Compound; Symmetry; System; Functional; Remark; Result
YAG (Y3Al5O12); Ia-3d; Zn on Al's site, on the 24d site with 4 O neighbours at a mean 1.77 Å; r2SCAN; -; "number of unpaired electrons (q = +2) 1; number of unpaired electrons (q = 0) 1; number of unpaired electrons (q = -1) 0.0"
γ-InSe; R3m; interstitial Ta; r2SCAN+rVV10; "the spin is unsure; a lower state may be missing"; "number of unpaired electrons (q = +3) 2; number of unpaired electrons (q = +2) 3; number of unpaired electrons (q = +1) 2; number of unpaired electrons (q = -1) 0.0; local magnetic moment on the Ta atom in charge state +3, within its PAW sphere 1.26 μB; local magnetic moment on the Ta atom in charge state +2, within its PAW sphere 1.70 μB"
ferroelectric lithium tantalate; R3c, no. 161; boron at the tantalum position; r2SCAN; -; "number of unpaired electrons (q = +4) 0.0; number of unpaired electrons (q = +3) 1; number of unpaired electrons (q = +2) 0.0; number of unpaired electrons (q = -2) 0.0"
ferroelectric LiNbO3; R3c; interstitial B; r2SCAN; a lower state may be missing; "number of unpaired electrons (q = +3) 0.0; number of unpaired electrons (q = +2) 1; number of unpaired electrons (q = +1) 0.0; number of unpaired electrons (q = -1) 0.0"
α-quartz silicon dioxide; -; bromine at the oxygen position; r2SCAN; -; "number of unpaired electrons (q = +1) 0.0; number of unpaired electrons (q = 0) 1; number of unpaired electrons (q = -1) 0.0; local magnetic moment on the Br atom in charge state 0, within its PAW sphere 0.00 μB"
h-boron nitride; -; interstitial chlorine atom; r2SCAN+rVV10; "the spin is unsure; a lower state may be missing"; "number of unpaired electrons (q = +1) 0.0; number of unpaired electrons (q = 0) 1; number of unpaired electrons (q = -1) 0.0; local magnetic moment on the Cl atom in charge state 0, within its PAW sphere 0.36 μB"
β-gallium(III) oxide; -; interstitial iron atom; r2SCAN; a lower state may be missing; "number of unpaired electrons (q = +5) 3; number of unpaired electrons (q = +4) 2; number of unpaired electrons (q = +3) 5; number of unpaired electrons (q = +2) 4; number of unpaired electrons (q = +1) 3; local magnetic moment on the Fe atom in charge state +5, within its PAW sphere 2.57 μB"
monoclinic arsenic tritelluride; -; ruthenium at the arsenic position, 4i site, CN = 6 (Te), mean d = 2.87 Å; r2SCAN+rVV10; the spin is unsure; "number of unpaired electrons (q = 0) 1; number of unpaired electrons (q = -1) 0.0; local magnetic moment on the Ru atom in charge state 0, within its PAW sphere 0.53 μB"
rutile titania; -; interstitial phosphorus atom; r2SCAN; a lower state may be missing; "number of unpaired electrons (q = +5) 0.0; number of unpaired electrons (q = +4) 1"
GaAs (gallium(III) arsenide); -; germanium at the arsenic position; r2SCAN; -; "number of unpaired electrons (q = 0) 1; number of unpaired electrons (q = -1) 0.0; local magnetic moment on the Ge atom in charge state 0, within its PAW sphere 0.07 μB"
alpha-silicon nitride; -; vanadium at the silicon position, substitutional on Wyckoff letter c (multiplicity 6), nitrogen coordination number 4, mean neighbour distance 1.74 Å; r2SCAN; -; "number of unpaired electrons (q = +1) 0.0; number of unpaired electrons (q = 0) 1; number of unpaired electrons (q = -1) 2; number of unpaired electrons (q = -2) 3; local magnetic moment on the V atom in charge state 0, within its PAW sphere 0.96 μB; local magnetic moment on the V atom in charge state -1, within its PAW sphere 1.79 μB"
alpha-AlF3; R-3c; S on F's site; r2SCAN; -; "number of unpaired electrons (q = +5) 0.0; number of unpaired electrons (q = +4) 1; number of unpaired electrons (q = +3) 0.0; number of unpaired electrons (q = +2) 1; number of unpaired electrons (q = +1) 0.0; number of unpaired electrons (q = 0) 1"